r²SCAN run on RbLa2InO5 (Pnma), (211) surface finished: surface energy σ = 0.9 J/m^2
r²SCAN run on Li4Cu2Zn7Al4Se16 (I-42m), (110) surface finished: surface energy σ = 0.5 J/m^2
r²SCAN run on NdNiGe3 (I4mm), (112) surface, no spin finished: surface energy σ = 0.9 J/m^2
r²SCAN run on Pt3InGa5 (Imm2), (031) surface finished: surface energy σ = 0.9 J/m^2